Simulation summary

When a surface Ta atom (bonded to 10 Ta, and to N of the adsorbate; level with the adsorbate-free surface's top heavy atom; one of 3 alike) beside the adsorbed product of the step NH2* → NH* + H* (earlier: NH2 is adsorbed alone) on clean Ta(110) (θ = 0.81 nm⁻²) is calculated with PBEsol ΔSCF on r2SCAN+rVV10 geometries (remark: the product may have lower forms), the binding energy of the Ta 4f7/2 photoemission line (zero at the Fermi level, calibrated using one measured line) is 22.03 eV and the Ta 4f7/2 core-level shift with respect to the substrate line is 0.46 eV. When a surface Ta atom (bonded to 5 N, and to N of the adsorbate; 0.5 Å below the adsorbate-free surface's top heavy atom; one of 2 alike) beside intact adsorbed Ta(NMe2)5 on bare cubic TaN(100), distorted (coverage 0.65 per nm²) is calculated with PBEsol ΔSCF on r2SCAN+rVV10 geometries (remark: its lab check passed, but had no case like this; the thin slab distorts; the surface is metastable, as it has a lower form; partly dissociated, with a bond stretched by over 18%; the slab is probably too thin, so it may be 0.4 eV off; its calibration, in a metal, may not carry over), the binding energy of the Ta 4f7/2 photoemission line (zero at the Fermi level, calibrated using one measured line) is 23.69 eV. We ran HSE06 ΔSCF on r2SCAN+rVV10 geometries on a surface Ta atom (bonded to 5 O, and to O of the adsorbate; 3.7 Å below the adsorbate-free surface's top heavy atom) beside intact adsorbed acetic acid on OH-terminated amorphous Ta2O5 (4.7 OH nm⁻²) (θ = 0.79 nm⁻²) (remark: its lab check passed, but had no case like this; one small patch, and a learned potential made the glass; the surface is metastable, as it has a lower form; its calibration, in a metal, may not carry over; at best metastable, as a reacted form is lower; less sure for a transition metal in a compound) and found that its Ta 4f7/2 BE (vs. E_vac of the adsorbate-free surface, one-point calibration to experiment) is 31.02 eV. When a Ta atom (in a molecule with no bond to the surface; bonded to 5 N) of intact adsorbed Ta(NMe2)5 on hydroxylated alpha-phase Al2O3 (0001) with 15.3 × 10¹⁴ bridging OH groups per cm² (θ = 0.73 nm⁻²) is calculated with HSE06 ΔSCF on r2SCAN+rVV10 geometries (remark: its lab check passed, but had no case like this; its calibration, in a metal, may not carry over; less sure for a transition metal in a compound), the Ta 4f7/2 BE (vs. E_vac of the adsorbate-free surface, one-point calibration to experiment) is 28.68 eV. We ran r2SCAN ΔSCF on r2SCAN+rVV10 geometries on a Ta atom (bonded to 5 O, and to O of the surface) of intact adsorbed Ta(OMe)5 on α-cristobalite SiO2(101) surface with 4.9 single silanol groups per nm² (θ = 0.61 nm⁻²) (remark: its lab check passed, but had no case like this; its calibration, in a metal, may not carry over; less sure for a transition metal in a compound) and found that its Ta 4f7/2 BE (vs. E_vac of the adsorbate-free surface, one-point calibration to experiment) is 31.37 eV. When a Ta atom (in C8H24N4Ta; bonded to 4 N, and to 2 O of the surface) of the adsorbed product of the step O-H* + Ta(NMe2)5 → O-Ta(NMe2)4* + HNMe2 on OH-terminated amorphous HfO2 (6.7 OH nm⁻²) (θ = 0.84 nm⁻²) is calculated with PBEsol ΔSCF on r2SCAN+rVV10 geometries (remark: its lab check passed, but had no case like this; one small patch, and a learned potential made the glass; its calibration, in a metal, may not carry over; the product may have lower forms; less sure for a transition metal in a compound), the Ta 4f7/2 BE (vs. E_vac of the adsorbate-free surface, one-point calibration to experiment) is 29.24 eV.